Calculated properties

Zr2Ru3NiSiGe2 (space group Pm) was studied in r2SCAN, where its compression modulus equals 184 GPa.

Within HSE12s, the (010) surface of SrCa3Zn (space group Cm) (6.2 Å film) (remark: doubtful: it includes the strain energy of another functional's geometry) is found to have a surface energy of 0.51 J m⁻².

Within PBEsol, SrCuBi (space group P4/nmm) is found to have a ΔH_f of -0.49 eV/atom.

A neutral vacant molybdenum site in Ti2TaMoSi4 (space group No. 25) (32-atom cell, from the pure elements) was studied in r2SCAN, where its defect formation energy equals 1.96 eV.

A (010)-oriented surface of Pd2PtGe2 (space group No. 36) (13.6 Å film) was studied in vdW-DF-cx, where its density of states within about 0.2 eV of the Fermi energy equals 0.259 states/eV per atom.

Within r2SCAN+D3(BJ), a freestanding sheet of ZrSSe (space group No. 10) (1 layer) is found to have an ionization energy of 6.21 eV.

Within LDA, the (100) surface of RbLiZnO2 (space group I-4m2) (7.0 Å film) is found to have a surface energy of 1.03 J m⁻².

Within HSE06, a silver-for-zinc substitution (6-fold site) in tetragonal Zn2TiO4 (1 in 8) is found to have a calculated widest band gap in the vicinity of the Fermi level of 1.434 eV, a calculated HOMO-LUMO gap of 1.434 eV, a total magnetic moment per cell of 1 μ_B and a largest atomic spin magnetic moment of 0.506 μ_B. In experiments on undoped Zn2TiO4 (cubic inverse spinel, Fd-3m), the optical gap is 3.56 eV (direct Tauc plot, phase assigned within multiphase powder, diffuse reflectance Tauc plot).

Within r2SCAN, a neutral vacant iron site in Fe2Al3 (space group No. 139) (25-atom cell, Fe-rich) is found to have a defect formation energy of 0.51 eV.

Within PBEsol+DMFT, a cobalt-for-zinc substitution (site 1 of 2) in alpha-Zn3V2O8 (1 in 6) is found to have a highest long-lived on-site d-electron moment in the paramagnetic (PM) phase of 2.833 μ_B and a max. d-shell μ_inst of 2.869 μ_B.

Within r2SCAN, neutral gallium on the antimony site (site 2 of 7) in Ga6AlSb7 (space group No. 1) (28-atom cell) is found to have an average outward movement of the atoms coordinating the defect site of -0.154 Å and a maximum host-atom displacement of 0.177 Å.

A (110)-oriented surface of Tl2TeCl2Br4 (space group No. 12) (11.9 Å film) was studied in mTASK, where its E_vac − E_CBM equals 3.33 eV.

ordered Hf0.5Zr0.5SnS4 (space group No. 12) was studied in mBJ, where its electron band mass equals 0.33 m_e.

A neutral Ga interstitial in Ga5N4P (space group R3m) (30-atom cell) was studied in PBEsol, where its density of states within about 0.4 eV of the Fermi energy equals 0.119 states/eV per atom.

Within PET-MAD-S 1.6 (machine-learned potential), a neutral vacant rhodium site in a sheet of Nb2RhS6 (45-atom cell, from the pure elements) is found to have a defect formation energy of 2.70 eV.

A (100)-oriented surface of GaTaO4 (space group No. 33) (8.4 Å film) was studied in r2SCAN, where its nearest-neighbor distance averaged over all atoms equals 1.885 Å, its film thickness (nucleus to nucleus) equals 7.613 Å and its separation of the closest pair of atoms equals 1.829 Å.

Within PBEsol, a (10-10)-oriented surface of Ca3Mg4 (space group No. 176) (8.1 Å film) is found to have a density of states within about 0.2 eV of the Fermi energy of 0.889 states/eV per atom.

A cadmium-for-magnesium substitution in Mg2HfPd9 (space group No. 123) (1 in 4) was studied in PET-MAD-S 1.6 (machine-learned potential), where its energy of substitution equals 0.65 eV.

Neutral sulfur on the tellurium site (site 1 of 2) in ordered ZnS0.25Se0.25Te0.5 (space group No. 160) (32-atom cell, from the pure elements) was studied in vdW-DF-C09 (remark: doubtful: it includes the strain energy of another functional's geometry), where its defect formation energy equals -1.18 eV.

Within MACE-MPA-0 (machine-learned potential), a nickel-for-tin substitution in CdSnP2 chalcopyrite (1 in 8) is found to have an energy of substitution of 0.54 eV.

YScPt2 (space group P4/mmm) was studied in r2SCAN, where its lattice parameter a equals 3.386 Å, its unit-cell parameter c equals 6.786 Å, its ρ_calc equals 11.19 g/cm3, its nearest-neighbor distance averaged over all atoms equals 2.891 Å and its Y–neighbour distance averaged over the 14 closest atoms equals 3.183 Å.

B2 RuSi was studied in WC, where its density of states within about 0.4 eV of the Fermi energy equals 0.150 states/eV per atom.

A palladium-for-silver substitution (8-fold site) in SrAg4Zn (space group No. 187) (1 in 24) was studied in HSE06, where its density of states within about 0.4 eV of the Fermi energy equals 0.359 states/eV per atom.

ReOCl4 (space group No. 79) was studied in evGW0@r2SCAN, where its calculated widest band gap in the vicinity of the Fermi level equals 2.441 eV and its calculated HOMO-LUMO gap equals 2.441 eV.